Simulation summary

optB88-vdW on rev-vdW-DF2 geometries run on unmodified copper (100), ordered monolayer of the amine C18H39N (R-NH2 → RNH2*, R = octadecyl), 5.26 molecules per nm², 2 per cell (remark: this kind of calculation missed its lab check; such changes were mostly too negative; noisy by about 0.05 eV; not every molecule is bonded to the surface) finished: work-function modification Δϕ due to the coating = -2.17 eV
transition-state theory on optB88-vdW//r2SCAN+rVV10 (no better than guessing on published processes) run on adsorbate-free W(110) against model SiOCH (methylated a-SiO2, 2.8 Si-bound CH3 and 1.4 OH per square nanometre), initial uptake of tricarbonyl(2,3-dimethylbutadiene)ruthenium with no inhibitor, precursor at 10 Pa (remark: r2SCAN+rVV10 missed its lab check on sticking probabilities; first steps on ideal surfaces, not a film's selectivity; one patch of a glass that a learned potential made; the slab may have a lower form; this approach missed its lab check on selectivity; uptake on SiOCH may be too low; uptake on W(110) may be too high) finished: orders of magnitude by which uptake on W(110) is faster than on SiOCH at 150 °C = 10.5
r2SCAN+rVV10 run on a-SiO2 with a surface OH coverage of 4.1 per nm², reaction Ru(tmm)(CO)3 → Ru(tmm)(CO)2* + CO (Ru(tmm)(CO)3 = tricarbonyl(trimethylenemethane)ruthenium) at a full inhibitor layer of 2,2,6,6-tetramethyl-3,5-heptanedione (enol) (bound by Hthd + OH* → C11H19O2* + H2O; 1.4 per nm²), 1.45 nm² cell (remark: an unconfirmed saddle; one patch of a glass that a learned potential made; the reference layer relaxed to a lower form; the slab has a lower form) finished: d_TS(Ru–O), reacting atoms = 2.97 angstrom, d_TS(Ru–C), reacting atoms = 3.30 angstrom
r2SCAN molecular dynamics run on bare Ru(0001), one impact of a neutral 5 eV F atom, incident along the normal, aimed at a point 0.1 Å from the highest Ru atom, on a line that passes 0.10 Å from Ru at the top and 1.48 Å from Ru 2.0 Å below the top, slab at 0 K, at the moment of the greatest force on the projectile (remark: one trajectory, not a mean) finished: force on the bombarding species = 45.0 eV/Å, r_NN(projectile–Ru) = 1.39 angstrom, height of the topmost host atom minus that of the projectile = -1.37 angstrom
rev-vdW-DF2//r2SCAN+rVV10 run on bare Mo(110), reaction [C6H5N]H* + MoO2Cl2 → [C6H5N]MoO2Cl* + HCl at a full inhibitor layer of aniline (bound by aniline → C6H6N* + ½ H2; 2.6 per nm²), 1.54 nm² cell (remark: not checked against measurements) finished: ΔE‡ relative to the separated reactants = 0.62 eV, reaction energy with the products still adsorbed, referenced to the separated reactants = -0.33 eV, reaction energy to the fully separated products, referenced to the separated reactants = 0.19 eV
PBEsol run on hydroxylated α-Al2O3(0001), with 15.3 bridging OH per nm², band of the Mo-O stretch of O bonded to two Al and Mo (mixed with the skeletal bend at Al bonded to six O; one mode per cell) at the reacting site after the step O-H* + MoOCl4 → O-MoOCl3* + HCl, 1.4 nm² cell (remark: not checked against measurements; the product may have lower forms; less sure, as it couples to atoms that were held; rough, from few k-points) finished: in-plane infrared intensity I_x + I_y per cell = 170 km/mol
r2SCAN run on InGaZnO4 (P2/m), Si on Ga's site next to Zn on Ga's site, Ga and Zn ordered in rows, charge 0, C1 symmetry, local vibrational mode: the 2nd highest of 4 finished: KE(defect Si)/KE(mode) = 0.39, squared amplitude of the normalised mass-weighted eigenvector on one O atom at a distance of 1.64 Å from the defect Si = 0.32, squared amplitude of the normalised mass-weighted eigenvector on one O atom at a distance of 1.67 Å from the defect Si = 0.13, squared amplitude of the normalised mass-weighted eigenvector on one O atom at a distance of 1.63 Å from the defect Si = 0.12
r2SCAN run on amorphous oxide with a metal composition of In:Ga:Zn = 1:3:2, O atom (bonded to 1 In, 1 Ga and 1 Zn at 1.81 to 2.10 Å), defect-free, quenched sample 5 (remark: such values missed their lab check; a learned potential made the glass) finished: C_Q(¹⁷O) = 4.39 MHz, η (EFG) = 0.51
r2SCAN run on Pt2Si3 (P63/mmc), r2SCAN structure finished: ballistic-limit conductance per cross-sectional area, current crossing the (0001) plane = 0.488 ×10¹⁵ S/m², ballistic-limit conductance per cross-sectional area, current crossing the (10-10) plane = 0.619 ×10¹⁵ S/m², ballistic-limit conductance per cross-sectional area, current crossing the (11-20) plane = 0.617 ×10¹⁵ S/m², ballistic-limit conductance per cross-sectional area, current crossing the (10-11) plane = 0.608 ×10¹⁵ S/m²
transition-state theory with Eckart tunneling on ωB97M-V//ωB97X-D3(BJ) run on the gas-phase reaction Ru(chd)(CO)2 + Si(OH)2(OSiH3)2 → RuH(OSi(OH)(OSiH3)2)(chd)(CO)2, second reactant: a molecular model of a geminal silanol; surface modeled: silica; chd: 1,3-cyclohexadiene (remark: not checked against measurements) finished: log₁₀ reaction probability per collision (100 °C, high-pressure limit) = -15.6, log₁₀ reaction probability per collision (200 °C, high-pressure limit) = -14.0, log₁₀ reaction probability per collision (300 °C, high-pressure limit) = -13.0, log₁₀ reaction probability per collision (400 °C, high-pressure limit) = -12.2
r2SCAN run on beta-Si3N4, vacancy-Si pair (VN–SiN), on the N site with 3 Si neighbours at a mean 1.73 Å and the N site with 3 Si neighbours at a mean 1.74 Å, net spin 1 μB at charge +3 and 0 μB at charge +2 (remark: the pair isn't bound at some charges; one charge would lose its carrier to a band; this method missed its lab check) finished: (3+/2+) CTL above the VBM = -0.37 eV, (3+/2+) CTL below the CBM = 5.36 eV
HSE06 + Boltzmann transport with a constant relaxation time run on In2Pd8Se (P4/mmm), r2SCAN structure (remark: the same calculation in r2SCAN missed its lab check on Hall coefficients for a constant mean free path) finished: low-field ordinary Hall constant at 295 K for a field applied along the a direction (positive if hole-like) = 1.37 ×10⁻¹⁰ m³/C, low-field ordinary R_H (295 K, H ∥ c) = 2.77 ×10⁻¹⁰ m³/C, ordinary R_H at 295 K (low-field limit, directional average, negative if electron-like) = 1.84 ×10⁻¹⁰ m³/C